Calculated properties

Compound  Space group  Functional  Result
Pb3Hg3Ba  R3m  r²SCAN  crystal density 10.30 g/cc; ΔE vs. competing phases 50 meV/atom; atomisation energy per atom 1.97 eV per atom; N(E_F) 0.35 per eV per atom
Ga4NiYGe2  R-3m  r2SCAN+rVV10  enthalpy of formation -0.43 eV per atom
Mo4KS8  P-1  r2SCAN+rVV10, from the Fermi surface  mean plasma frequency 1.46 eV
Bi2Ni2TiMg  I-42d  r2SCAN+rVV10  crystal density 8.97 g/cc; ΔE vs. competing phases -1 meV/atom; atomisation energy per atom 3.94 eV per atom
ordered Sn0.5Ge0.5I2  P21  r²SCAN  effective mass of electrons 0.33 m_0
Cs2HF2Br  P4/mmm  the Bethe-Salpeter equation (on r2SCAN's bands)  Bethe-Salpeter binding energy E_b of the first singlet exciton 0.754 eV; energy offset ΔE of the lowest optically bright exciton from the lowest singlet state 0.000 meV; total oscillator strength per unit volume of the lowest-energy bright exciton 1.11 per nm³; singlet–triplet energy gap ΔE_ST 46.9 meV
PbGeSe2  R-3m  r2SCAN+rVV10  net magnetization 0.00 μB/atom
RaTeI  P4bm  r2SCAN+rVV10  enthalpy of formation -1.72 eV per atom
CsPbF3 (cesium lead fluoride)  R3c  at 0 K, r2SCAN  max. clamped EO coefficient r_ij 9.39 pm/V; maximum clamped electro-optic figure of merit n³r 43.5 pm/V; largest clamped electro-optic figure of merit n³r/ε with ε along the field 3.25 pm/V
CoMg2H6  Fm-3m  PBE  V/N 7.2 Å^3/atom
SnSeS  P-3m1  HSE06  calculated minimum vertical gap between the valence and conduction bands 1.73 eV
ordered W0.5Mo0.5Se0.5S1.5  P3m1  r2SCAN+D4, averaged at 300 K  average hole effective mass 1.08 m_0